[r2SCAN meta-GGA] Zr-Nb-Al compound ZrNbAl (space group I4/mmm, no. 139): permittivity at 633 nm (ε1) = 0.46, permittivity at 633 nm (ε2) = 18
[r2SCAN meta-GGA] La3BC2Br2 (space group Pnma): nearest neighbours (B–C) = 1.48 Å, nearest neighbours (La–C) = 2.49 Å, nearest neighbours (La–B) = 2.69 Å, nearest neighbours (La–Br) = 3.12 Å
[r2SCAN meta-GGA] erbium nickel silicide (Er3Ni6Si2) (space group Im-3m, no. 229): field gradient Vzz (Ni) = 1.98 ×10²¹ V/m², field gradient's asymmetry (Ni) = 0.42, quadrupole coupling size (Ni) = 7.76 MHz, highest NQR line (Ni) = 3.99 MHz, field gradient Vzz (Si) = -0.18 ×10²¹ V/m², field gradient's asymmetry (Si) = 0.00
[r2SCAN meta-GGA] TlCu2TeSe (space group I4mm): volume = 23.1 Å³/atom